DFT results

r²SCAN+rVV10 predicts that a C atom (in CHO2; bonded to H and 2 O) of reacted HCOOH (split into CHO2 (on Al) and H (on O)) on pristine α-Al2O3(0001) (coverage 0.73 × 10¹⁴ cm⁻²) (remark: other products may be lower) has a C–H bond length of 1.10 Å, a shortest C–O bond of 1.23 Å, a d_max(C–O) of 1.29 Å and a height z (z = 0 at the top heavy atom of the adsorbate-free surface) of 2.8 Å.
r²SCAN+rVV10 gives a C atom (in C5H5; bonded to H and 2 C, and to Ir of the surface; C-C 1.43 to 1.49 Å, C-surface Ir 2.18 Å; one of 4 alike) of the adsorbed product of the step RuCp2 → Ru(C5H5)* + C5H5* on Ir(111) (clean surface) (coverage 0.98 × 10¹⁴ cm⁻²) (remark: the product may have lower forms) a C–H bond length of 1.08 Å and a height z (z = 0 at the top heavy atom of the adsorbate-free surface) of 2.2 Å.
r²SCAN+rVV10 predicts that a surface C atom (bonded to 3 H, and to C of the adsorbate; 1.8 Å above the adsorbate-free surface's top heavy atom) beside reacted acetylacetone (enol) (turned into C6H11O2 (with CH3 from the slab, on Si)) on α-cristobalite SiO2(101) with 4.9 Si-CH3 per nm² (coverage 0.61 per nm²) (remark: other products may be lower) has a C–H bond length of 1.09 Å and a surface–adsorbate C–C bond distance of 1.53 Å.
r²SCAN+rVV10 gives a C atom (in C4H10AlO; bonded to H, O and 2 C) of reacted AlMe2(OiPr) (split into C4H10AlO (on Mo) and CH3 (on Mo)) on Mo(110) (clean surface) (coverage 0.89 × 10¹⁴ cm⁻²) (remark: other products may be lower) a C–H bond length of 1.10 Å, a C–O bond length of 1.46 Å, a bonded C–C distance of 1.51 Å and a height z (z = 0 at the top heavy atom of the adsorbate-free surface) of 3.1 Å.
r²SCAN+rVV10 predicts that a C atom (in C2H3O2; bonded to 3 H and C) of reacted acetic acid (split into C2H3O2 (on Ga) and H (on O)) on clean β-Ga2O3(010) surface (coverage 0.73 × 10¹⁴ cm⁻²) (remark: the surface is metastable, as it has a lower form; other products may be lower) has a C–H bond length of 1.09 Å, a bonded C–C distance of 1.49 Å and a height z (z = 0 at the top heavy atom of the adsorbate-free surface) of 3.6 Å.
r²SCAN+rVV10 predicts that a C atom (bonded to H and 3 F) of intact adsorbed CHF3 on amorphous HfO2 with 6.7 OH per nm² (coverage 0.84 per nm²) (remark: one small patch, and a learned potential made the glass) has a C–H bond length of 1.09 Å, a shortest C–F bond of 1.34 Å, a d_max(C–F) of 1.36 Å and a height z (z = 0 at the top heavy atom of the adsorbate-free surface) of -1.1 Å.
r²SCAN+rVV10 predicts that a C atom (bonded to H and 2 C, and to Si of the surface; one of 2 alike) of intact adsorbed pyridine on clean β-Si3N4(0001) surface (coverage 0.67 × 10¹⁴ cm⁻²) (remark: the surface is metastable, as it has a lower form) has a C–H bond length of 1.09 Å, a d_min(C–C) of 1.51 Å, a longest C–C bond of 1.57 Å, a C–Si(surf) bond length of 1.86 Å and a height z (z = 0 at the top heavy atom of the adsorbate-free surface) of 1.1 Å.
r²SCAN+rVV10 gives a C atom (bonded to H, 2 C and Zr; C-C 1.42 Å, C-Zr 2.52 Å; one of 4 alike) of gaseous methoxo(methyl)bis(methylcyclopentadienyl)zirconium (Zr(MeCp)2Me(OMe)) (molecule in vacuo) a C–H bond length of 1.08 Å.
r²SCAN+rVV10 gives a C atom (in C3H7ClSi; bonded to 2 H, C and Si) of reacted Si(nPr)Cl3 (split into C3H7ClSi (on O and Ru) and 2 × Cl (on Ru)) on (2×2)-O/Ru(0001) (0.25 ML, hcp hollow) (coverage 0.99 × 10¹⁴ cm⁻²) (remark: other products may be lower) a C–H bond length of 1.10 Å, a bonded C–C distance of 1.53 Å, a C–Si bond length of 1.86 Å and a height z (z = 0 at the top heavy atom of the adsorbate-free surface) of 2.5 Å.
r²SCAN+rVV10 gives a C atom (in CHF2; bonded to H and 2 F, and to Si of the surface) of reacted CF2 (turned into CHF2 (with H from the slab, on Si)) on H-covered Si(100)-p(2×1) with all dimers doubly occupied (one H per dimer Si) (coverage 0.85 × 10¹⁴ cm⁻²) (remark: other products may be lower) a C–H bond length of 1.10 Å, a C–F bond length of 1.38 Å, a C–Si(surf) bond length of 1.93 Å and a height z (z = 0 at the top heavy atom of the adsorbate-free surface) of 1.7 Å.
r²SCAN+rVV10 gives a C atom (in C5H5; bonded to H and 2 C, and to Ti of the surface; one of 2 alike) of the adsorbed product of the step RuCp2 → Ru(C5H5)* + C5H5* on bare TiN(100) surface (coverage 0.86 × 10¹⁴ cm⁻²) (remark: the product may have lower forms) a C–H bond length of 1.09 Å, a bonded C–C distance of 1.42 Å, a C–Ti(surf) bond length of 2.65 Å and a height z (z = 0 at the top heavy atom of the adsorbate-free surface) of 2.4 Å.
r²SCAN+rVV10 gives a C atom (in C9H17N2O3Zr; bonded to H, 2 C and Zr; C-C 1.41 to 1.52 Å, C-Zr 2.50 Å; one of 2 alike) of the adsorbed product of the step O-Zr(C5H5)(NMe2)2* + O3 → O-Zr(NMe2)2(C5H5O3)* (earlier: ZrCp(NMe2)3 binds at O-H and loses NMe2 as HNMe2) on hydroxylated monoclinic ZrO2(-111), with 4.5 bridging OH per nm² (coverage 0.75 per nm²) (remark: the product may have lower forms) a C–H bond length of 1.08 Å and a height z (z = 0 at the top heavy atom of the adsorbate-free surface) of 3.6 Å.
r²SCAN+rVV10 gives a C atom (bonded to 3 H and C; one of 2 alike) of intact adsorbed HNEt2 on clean Si-Co-Si trilayer-terminated CoSi2(111) (coverage 0.91 × 10¹⁴ cm⁻²) a C–H bond length of 1.09 Å, a bonded C–C distance of 1.51 Å and a height z (z = 0 at the top heavy atom of the adsorbate-free surface) of 3.3 Å.
r²SCAN+rVV10 predicts that a C atom (bonded to H and 2 C; C-C 1.39 Å; the lower in binding energy of 2 such; one of 2 alike) of gaseous trimethoxy(phenyl)silane (SiPh(OMe)3) (molecule in vacuo) has a C–H bond length of 1.08 Å.
r²SCAN+rVV10 predicts that a C atom (in C4H10AlO; bonded to H, O and 2 C) of reacted AlMe2(OiPr) (split into C4H10AlO (on W) and CH3 (on W)) on bare W(110) (coverage 0.88 per nm²) (remark: other products may be lower) has a C–H bond length of 1.10 Å, a C–O bond length of 1.45 Å, a bonded C–C distance of 1.51 Å and a height z (z = 0 at the top heavy atom of the adsorbate-free surface) of 3.4 Å.
r²SCAN+rVV10 predicts that a C atom (bonded to H and 2 C; one of 3 alike) of intact adsorbed pyridine on bare NiAl(110) surface (coverage 1.08 × 10¹⁴ cm⁻²) has a C–H bond length of 1.08 Å, a d_min(C–C) of 1.38 Å, a longest C–C bond of 1.39 Å and a height z (z = 0 at the top heavy atom of the adsorbate-free surface) of 4.4 Å.
r²SCAN+rVV10 predicts that a C atom (bonded to 3 H and C) of intact adsorbed acetic acid on bare Rh(111) (coverage 1.01 per nm²) has a C–H bond length of 1.09 Å, a bonded C–C distance of 1.49 Å and a height z (z = 0 at the top heavy atom of the adsorbate-free surface) of 4.5 Å.
r²SCAN+rVV10 gives a C atom (bonded to 3 H and C; one of 5 alike) of gaseous trimethoxo(pentamethylcyclopentadienyl)titanium (Ti(C5Me5)(OMe)3) (molecule in vacuo) a C–H bond length of 1.09 Å and a bonded C–C distance of 1.49 Å.